tetragonal ordered In₀.₂Ga₀.₈As (I4̄m2) by DFT (r2SCAN) -> hole conductivity effective mass (directional harmonic mean) 0.099 m_0
tetragonal NbTi₂CN₂ (I4mm) by r²SCAN+SOC -> density of electronic states g(E) within roughly 0.2 eV on either side of the Fermi level 0.314 states/eV per atom